Simulation summary

## Au₂Y₂Sr₂SeS₅ [Pm, monoclinic]
GGA-PBEsol results
remark: doubtful
harmonic average of the effective mass of holes over crystal directions: 0.695 m₀